First-principles data

With WC, we obtain for a zinc-on-lithium substitution in hexagonal Ag3 Li1 (P6<sub>3</sub>/mmc, no. 194) (doped with 25% zinc and biaxially strained by +3% in the (0001) plane) (remark: doubtful) a density of states within about 0.4 eV of the Fermi energy of 0.260 states/eV per atom.

Calculations on a neutral niobium-on-molybdenum antisite (site 1 of 3) in trigonal C1 Mo3 N3 Nb1 (P3m1, no. 156) (32 atoms per supercell) with LDA (remark: doubtful: the average over energy may be far from the value at the Fermi level itself, and can even change the other way) yield a density of states within about 0.4 eV of the Fermi energy of 0.348 states/eV per atom.